{"formula": "glassy InGaZnO4", "case": "In atom (neighbours O at 2.05, 2.08, 2.13, 2.15 and 2.20 Å; nearest metal Zn at 2.98 Å; 3.14 Å from the defect) at an O vacancy holding one H (charge 0; as H on metal; the missing O was bonded to 1 In, 1 Ga and 2 Zn; nearest metals Zn at 2.0 Å, Zn at 2.0 Å, Ga at 2.5 Å, In at 2.6 Å and Ga at 3.3 Å)", "xc": "HSE06 on r²SCAN geometries", "remark": "not checked against measurements; a learned potential made the glass; this method's Ga and In couplings were 30 to 70% too small in two measured radicals; the isotropic part lacks core polarization; this form is never the stable one in HSE06", "isotropic ¹¹⁵In HFCC [MHz]": 40.3, "smallest-magnitude principal value of the ¹¹⁵In hyperfine tensor [MHz]": 36.8, "¹¹⁵In A-tensor principal value (middle by absolute value) [MHz]": 37.1, "principal hyperfine parameter A_ii of ¹¹⁵In (largest in magnitude) [MHz]": 47.0}